| crystal | symmetry | functional | result |
|---|---|---|---|
| C8H12CdN6S4 | No. 14 | r2SCAN+rVV10 | occupation n_4d per Cd atom 10; occupied Cd 4d band centre relative to the VBM -7.12 eV; occupation n_2p per C atom 2.5; occupied C 2p band centre relative to the VBM -4.76 eV; occupation n_2p per N atom 3.6; occupied N 2p band centre relative to the VBM -4.39 eV |
| Y6Rh5Zn | Immm | r²SCAN | occupation n_4d per Y atom 2.1; band center ε_4d − EF of occupied Y states -2.36 eV; occupation n_4d per Rh atom 8.4; band center ε_4d − EF of occupied Rh states -2.41 eV; occupation n_3d per Zn atom 9.9; band center ε_3d − EF of occupied Zn states -7.50 eV |
| Ba2Ag6Ga3 | P-62m | r²SCAN | occupation n_4p per Ga atom 2.7; band center ε_4p − EF of occupied Ga states -2.07 eV |
| AgGa4Sn | No. 12 | r²SCAN | occupation n_4d per Ag atom 9.7; band center ε_4d − EF of occupied Ag states -5.60 eV; occupation n_4s per Ga atom 1.3; band center ε_4s − EF of occupied Ga states -5.66 eV; occupation n_4p per Ga atom 1.9; band center ε_4p − EF of occupied Ga states -3.59 eV |
| MgPt2Zn | No. 139 | r²SCAN | occupation n_5d per Pt atom 9.3; band center ε_5d − EF of occupied Pt states -3.27 eV; occupation n_3d per Zn atom 10; band center ε_3d − EF of occupied Zn states -7.31 eV |
| Co2CrGe | No. 123 | r²SCAN | occupation n_3d per Co atom 7.9; band center ε_3d − EF of occupied Co states -1.98 eV; occupation n_3d per Cr atom 5.2; band center ε_3d − EF of occupied Cr states -1.80 eV; occupation n_4s per Ge atom 1.4; band center ε_4s − EF of occupied Ge states -9.86 eV |
| GaSbS | Cmc21 | r2SCAN+rVV10 | occupation n_4s per Ga atom 1.1; band center ε_4s − EF of occupied Ga states -7.77 eV; occupation n_4p per Ga atom 1.7; occupation n_5s per Sb atom 1.7; band center ε_5s − EF of occupied Sb states -9.09 eV; occupation n_5p per Sb atom 3.2 |
| AsIrZr2 | No. 11 | r²SCAN | occupation n_4d per Zr atom 3.0; band center ε_4d − EF of occupied Zr states -2.52 eV; occupation n_5d per Ir atom 7.9; band center ε_5d − EF of occupied Ir states -3.23 eV; occupation n_4s per As atom 1.6; band center ε_4s − EF of occupied As states -12.04 eV |
| YAuSnSe3 | Pnma | r2SCAN+rVV10 | occupation n_4d per Y atom 1.8; occupation n_5d per Au atom 9.5; occupied Au 5d band centre relative to the VBM -4.28 eV; occupation n_5s per Sn atom 1.8; occupied Sn 5s band centre relative to the VBM -6.22 eV; occupation n_5p per Sn atom 1.9 |
| Br6GeRb2Sr | No. 14 | r2SCAN+rVV10 | occupation n_4p per Rb atom 6.0; occupied Rb 4p band centre relative to the VBM -9.63 eV; occupation n_4s per Ge atom 2.0; occupied Ge 4s band centre relative to the VBM -5.80 eV; occupation n_4p per Ge atom 1.6; occupation n_4p per Br atom 5.6 |
| Ir2MgY2 | No. 71 | r²SCAN | occupation n_4d per Y atom 2.1; band center ε_4d − EF of occupied Y states -2.59 eV; occupation n_5d per Ir atom 8.3; band center ε_5d − EF of occupied Ir states -2.57 eV |
| K4Pa3UN8 | R-3m | r²SCAN | occupation n_6d per U atom 1.8; occupied U 6d band centre relative to the VBM -3.26 eV; occupation n_5f per U atom 2.7; occupied U 5f band centre relative to the VBM -1.36 eV; occupation n_2p per N atom 3.9; occupied N 2p band centre relative to the VBM -2.62 eV |
| CrGeO5Y | No. 55 | r2SCAN+U | occupation n_4d per Y atom 1.1; occupied Y 4d band centre relative to the VBM -3.82 eV; occupation n_3d per Cr atom 4.1; occupied Cr 3d band centre relative to the VBM -2.03 eV; occupation n_4s per Ge atom 0.6; occupied Ge 4s band centre relative to the VBM -8.49 eV |
| Pb2SiO4 (lead orthosilicate) | No. 2 | r²SCAN | occupation n_2p per O atom 5.1; occupied O 2p band centre relative to the VBM -3.07 eV |
| GeHoIr | No. 62 | r²SCAN | occupation n_4p per Ge atom 2.9; band center ε_4p − EF of occupied Ge states -3.67 eV |
| Ga2Mg2Sr | No. 139 | r²SCAN | occupation n_4s per Ga atom 1.5; band center ε_4s − EF of occupied Ga states -6.14 eV; occupation n_4p per Ga atom 3.3; band center ε_4p − EF of occupied Ga states -1.68 eV |
| PSi3V12 | No. 47 | r²SCAN | occupation n_3d per V atom 4.1; band center ε_3d − EF of occupied V states -1.55 eV; occupation n_3p per Si atom 3.2; band center ε_3p − EF of occupied Si states -3.51 eV; occupation n_3p per P atom 3.8; band center ε_3p − EF of occupied P states -4.87 eV |
| Al3O3N | Pnma | r²SCAN | occupation n_3p per Al atom 0.7; occupied Al 3p band centre relative to the VBM -4.33 eV; occupation n_2p per O atom 5.2; occupied O 2p band centre relative to the VBM -4.19 eV; occupation n_2p per N atom 4.7; occupied N 2p band centre relative to the VBM -1.45 eV |
| AlBaGe2Zn | No. 119 | r²SCAN | occupation n_4s per Ge atom 1.6; band center ε_4s − EF of occupied Ge states -8.16 eV; occupation n_4p per Ge atom 3.5; band center ε_4p − EF of occupied Ge states -2.53 eV |
| La2ScPd3Sn4 | P-4m2 | r²SCAN | occupation n_4d per Pd atom 9.3; band center ε_4d − EF of occupied Pd states -3.26 eV; occupation n_5s per Sn atom 1.4; band center ε_5s − EF of occupied Sn states -7.52 eV; occupation n_5p per Sn atom 2.9; band center ε_5p − EF of occupied Sn states -2.55 eV |
| KMo2O8Tl3 | No. 164 | r²SCAN | occupation n_3p per K atom 5.9; occupied K 3p band centre relative to the VBM -11.34 eV; occupation n_6s per Tl atom 1.8; occupied Tl 6s band centre relative to the VBM -2.85 eV; occupation n_6p per Tl atom 0.5; occupied Tl 6p band centre relative to the VBM -2.75 eV |
| Ti4CuZnN2 | P-6m2 | r²SCAN | occupation n_2p per N atom 4.1; band center ε_2p − EF of occupied N states -5.57 eV |
| B2Cr3 | No. 127 | r²SCAN | occupation n_3d per Cr atom 5.1; band center ε_3d − EF of occupied Cr states -2.84 eV; occupation n_2p per B atom 2.5; band center ε_2p − EF of occupied B states -4.75 eV |
| C12H12Cl3N2Sb | No. 2 | r2SCAN+rVV10 | occupation n_2p per N atom 3.5; occupied N 2p band centre relative to the VBM -5.06 eV; occupation n_1s per H atom 0.7; occupied H 1s band centre relative to the VBM -5.79 eV; occupation n_2p per C atom 2.8; occupied C 2p band centre relative to the VBM -5.07 eV |